Calculated properties

* α-cristobalite SiO2(101) with 4.9 single silanols per nm², Cl atom (in BCl2; bonded to B; one of 2 alike) of the adsorbed product of the step O-H* + BCl3 → O-BCl2* + HCl, coverage 0.61 per nm²: PBEsol ΔSCF on r2SCAN+rVV10 geometries (remark: not checked against measurements; the product may have lower forms) ΔE_B(Cl 2p3/2) relative to B-bonded Cl in BCl3 gas -0.99 eV
* wurtzite-type ZnO containing Ti at 4.17% of cation sites and charge-balancing cation vacancies at 4.17% of cation sites, stress-free, one quasi-random Zn44Ti2O48 cell, single domain: r2SCAN+rVV10 (remark: this method missed its lab check) d33 piezoelectric coefficient 16.0 pm/V, d31 piezoelectric coefficient -7.5 pm/V, d15 piezoelectric coefficient -14.0 pm/V, effective piezoelectric coefficient d33,f of a clamped film along c 7.79 pm/V
* clean TiN(100), reaction benzotriazole → C6H5N3* (with its ring open), 1.16 nm² cell, gas at 10 Pa: transition-state theory on optB88-vdW//r2SCAN+rVV10 (remark: r2SCAN+rVV10 missed its lab check on sticking probabilities; the product can fall back, so it assumes a further step that takes 1 s) log₁₀ of the net reaction rate per surface site (s⁻¹) at 150 °C, side reactions ignored 4.4, log₁₀ of the net reaction rate per surface site (s⁻¹) at 250 °C, side reactions ignored 4.2, log₁₀ of the net reaction rate per surface site (s⁻¹) at 350 °C, side reactions ignored 2.2, log₁₀ of the net reaction rate per surface site (s⁻¹) at 450 °C, side reactions ignored 0.0
* one Na atom on suspended single-layer 1H-WS2 with a vacancy cluster of one W plus three nearest-neighbour S atoms, cut from the top face: HSE06+rVV10 on r2SCAN+rVV10 geometries (remark: the same calculation in r2SCAN+rVV10 missed its lab check) binding strength at the deepest site, measured from the isolated atom (positive if bound) 2.38 eV, energy at the penetration transition state, referenced to the free atom -0.72 eV, ΔE at the most stable site, relative to an adatom on the defect-free sheet -1.42 eV, E_TS for penetration vs. adatom on the pristine sheet 0.24 eV
* reaction Ir(hfac)(CO)2* + O* → Ir(CF3C(O)CC(CF3)O)(CO)2* + OH* on Ir(211), hfac: hexafluoroacetylacetonate: harmonic transition-state theory on optB88-vdW//rev-vdW-DF2 (remark: the same calculation in rev-vdW-DF2 missed its lab check on barriers) log10 of the forward reaction rate per site in s⁻¹ at unit coverages and 200 °C -9.6, log10 of the forward reaction rate per site in s⁻¹ at unit coverages and 300 °C -5.6, log10 of the forward reaction rate per site in s⁻¹ at unit coverages and 400 °C -2.8, log10(k_rev/s⁻¹) at 300 °C, per site at unit coverages -3.6
* lone Ta adatom on the bare (001) facet of tetragonal W2N (isotypic with β-Mo2N): rev-vdW-DF2 (remark: the same calculation in r2SCAN+rVV10 missed its lab check on metal adatoms; the adatom is metastable, as it's lower once it enters or rearranges the surface; the surface is metastable, as it has a lower form) E_ads (vs. isolated atom, negative = bound) -6.745 eV
* clean alpha-Al2O3 (0001), ordered monolayer of the amine C10H6F17N (R-NH2 → RNH2*, R = 1H,1H,2H,2H-perfluorodecyl), 2.04 molecules per nm², 2 per cell: rev-vdW-DF2 (remark: this kind of calculation missed its lab check) monolayer thickness (top atom of the uncoated surface to top atom of the molecules, excluding H) 9.1 Å
* aluminium nitride, N-site vacancy, in its lowest form at each charge: HSE06 (remark: the spin is unsure; not checked against measurements) defect relaxation volume in charge state -1 at E_F = E_VBM 1.4 Å^3, relaxation volume for q = -1, E_F at the CBM -5.6 Å^3, gradient of formation energy against tensile biaxial strain, (001) plane, charge -1, p-type limit (E_F at VBM) -86 meV/%, dE_f/dε for uniaxial stress ∥ [100] (ε > 0 in tension, q = -1, E_F = E_VBM, min. over orientations) -59 meV/%, max. dE_f/dε over orientations (uniaxial stress ∥ [100], tensile ε > 0, q = -1, E_F = E_VBM) 27 meV/%
* NiSi (Pnma), interstitial Cl, most stable site, Cl takes a site of Si and pushes that atom out, Cl next to 6 Ni and 3 Si, one Si atom moved from its own site to a site of Ni, host Ni displaced off the lattice sites, Cl taken from HCl with release of H2: PBEsol on rescaled r2SCAN geometries (remark: not checked against measurements; the small cell strains the interstitial, raising its energy) solution energy without ZPE correction 5.48 eV, E_sol incl. r2SCAN ZPE 5.47 eV
* elementary step RuO3* → RuO2* + O* on I-covered Ru(0001) with 5.9 preadsorbed I atoms per nm², 1.02 nm² cell: rev-vdW-DF2 (remark: this method puts whole depositions too far uphill) Δ_rE for separately adsorbed species -1.13 eV
* Lu3Ir (Pnma), r2SCAN structure, axes c < a < b: r2SCAN with spin–orbit coupling + Boltzmann transport with a constant relaxation time (remark: the same calculation in r2SCAN missed its lab check on Hall coefficients for a constant mean free path; the mean Hall coefficient's sign depends on the scattering that is assumed) ordinary R_H at 295 K (H ∥ a, low-field limit, negative if electron-like) -1.12 ×10⁻¹⁰ m³/C, weak-field ordinary Hall coefficient at 295 K with the magnetic field along the b axis 3.71 ×10⁻¹⁰ m³/C, initial slope dρ_H/dB of the ordinary Hall resistivity at 295 K for B ∥ c (negative if electron-like) 14.5 ×10⁻¹⁰ m³/C, ordinary ⟨R_H⟩ (295 K, B → 0, orientation average) 5.69 ×10⁻¹⁰ m³/C
* clean RuAl(110), surface Ru atom (bonded to 6 Al and 4 Ru, and to Cl of the adsorbate; 0.1 Å above the adsorbate-free surface's top heavy atom; one of 2 alike) beside reacted AlMeCl2 (split into CH3AlCl (on Ru) and Cl (on Al and Ru)), coverage 1.00 per nm²: RPBE ΔSCF on r2SCAN+rVV10 geometries (remark: its lab check passed, but had no case like this; other products may be lower) binding energy offset of the ruthenium 3d5/2 photoemission peak from the substrate's own peak -0.05 eV
* gaseous CH2CHCH2SiH2SiH3: ωB97X-D3(BJ) dipole moment 0.81 D
* Si substituting for Al at the (101)[010] symmetric tilt grain boundary in θ-CuAl2, 4.34 solute atoms per nm²: r2SCAN (remark: a lower structure of the clean boundary exists) nearest-neighbor Si-Cu distance (shortest) 2.45 Å, nearest-neighbor Si-Al distance (shortest) 2.55 Å, Bader charge of the Si solute -0.67 e, Δδ_n (normal expansion, relative to clean GB) -0.10 Å
* beta-Si3N4 (P63/m), interstitial Ta, charge -2, spin 1/2, about C1 symmetry, nucleus: N with 3 Si at 1.73 to 1.74 Å, 3.4 Å from the atom with the most spin: r2SCAN on HSE06 geometries (remark: a lower, rearranged state exists; in a test radical the isotropic part was over 25% off the all-electron value) a_iso(¹⁴N) 3.34 MHz, b(¹⁴N) in A∥ = a + 2b 0.71 MHz
* the gas-phase ion-pair formation e⁻ + MoF2Cl4 → MoFCl4⁺ + F⁻ + e⁻: ωB97M-V//ωB97X-D3(BJ) (remark: not checked against measurements) thermodynamic threshold (T = 0 K) 8.85 eV
* gas-phase dissociation InMe(NEt2) → InMe + NEt2: r2SCAN-D4//ωB97X-D3(BJ) (remark: not checked against measurements) dissociation energy at 0 K 1.05 eV
* the reaction CHCHCHCHCCHC* → CCHCHCHCCHC* + H* on Rh(111): rev-vdW-DF2 transition-state C–H bond length for the bond being broken 1.55 Å, magnitude of the imaginary frequency at the transition state in the rigid-slab approximation 772 1/cm, net adsorbate charge at the transition state from Bader analysis -0.76 e, zero-point energy correction to the forward activation energy -0.12 eV
* homogeneous gas-phase protolytic reaction between MoO2Br2 and HI producing MoO2BrI and HBr: transition-state theory with Eckart tunneling on r2SCAN-D4//ωB97X-D3(BJ) (remark: the same calculation in ωB97M-V missed its lab check on rates) common logarithm of the high-pressure limiting rate coefficient in cm³ molecule⁻¹ s⁻¹ at 100 °C -20.1, common logarithm of the high-pressure limiting rate coefficient in cm³ molecule⁻¹ s⁻¹ at 200 °C -18.7, common logarithm of the high-pressure limiting rate coefficient in cm³ molecule⁻¹ s⁻¹ at 300 °C -17.7, common logarithm of the high-pressure limiting rate coefficient in cm³ molecule⁻¹ s⁻¹ at 400 °C -17.0
* added Ni atom in a-Al2O3, mean over cells' lowest sites: DD-PBE0 on r2SCAN geometries (remark: not checked against measurements; a learned potential made the glass; this method may prefer other sites) transition level ε(2+/+) measured from the VBM 4.19 eV
* *N2H4 → *NH2NH + *H on CH2CHCH2*-precovered Mo(110), 2.7 CH2CHCH2* nm⁻², 1.12 nm² cell: harmonic transition-state theory on optB88-vdW//rev-vdW-DF2 (remark: the same calculation in rev-vdW-DF2 missed its lab check on clean surfaces' barriers) base-10 logarithm of the forward reaction rate constant in s⁻¹ at 200 °C 9.0, base-10 logarithm of the forward reaction rate constant in s⁻¹ at 300 °C 9.7, base-10 logarithm of the forward reaction rate constant in s⁻¹ at 400 °C 10.3, log10(k_rev/s⁻¹) at 300 °C, per site at unit coverages -3.3
* magnesium- and tantalum-codoped wurtzite AlN, with 25% and 12.5% of cation sites occupied, respectively, (0001) film at +2% biaxial strain, one quasi-random Al30Mg12Ta6N48 cell: r2SCAN+rVV10 mean Born effective charge of Al, ⊥ c 2.64 e, mean Z*_33 of Al (3 ∥ c) 2.78 e, mean Born effective charge of Ta, ⊥ c 3.73 e, mean Z*_33 of Ta (3 ∥ c) 4.62 e, mean Born effective charge of Mg, ⊥ c 1.82 e, mean Z*_33 of Mg (3 ∥ c) 2.05 e
* amorphous In-Ga-Zn-O (In:Ga:Zn = 1:1:2), O atom (neighbours Ga at 1.91 Å (which has 3 O), Zn at 2.11 Å (4 O), In at 2.12 Å (5 O), In at 2.31 Å (6 O); 2.36 Å from the defect) at an O vacancy (charge 0; the missing O was bonded to 1 In, 1 Ga and 1 Zn; nearest metals Ga at 1.4 Å, In at 1.8 Å, Zn at 2.4 Å, Zn at 3.2 Å and Zn at 3.3 Å): HSE06 on r2SCAN geometries (remark: such values missed their lab check; a learned potential made the glass; the sign means little, as η is near 1) oxygen-17 quadrupolar coupling C_Q 3.30 MHz, quadrupolar asymmetry parameter η_Q 0.95
* amorphous In-Ga-Zn-O (In:Ga:Zn = 2:1:2), Zn atom (bonded to 4 O at 1.91 to 2.06 Å), defect-free, quenched sample 3: r2SCAN with semicore states (remark: such values missed their lab check; a learned potential made the glass) ⁶⁷Zn quadrupole coupling constant (C_Q) 19.8 MHz